[CCSD(T)//ωB97X-D3(BJ)] Ga⁺ + O2CH + 2e⁻ product channel in the electron ionization of gas-phase Ga(O2CH) (remark: not checked against measurements): thermochemical reaction threshold ΔE(0 K) = 10.87 eV